orthorhombic MnTiSi (space group Pnma, orthorhombic) by r2SCAN => total magnetic moment per atom 0.00 μ_B/atom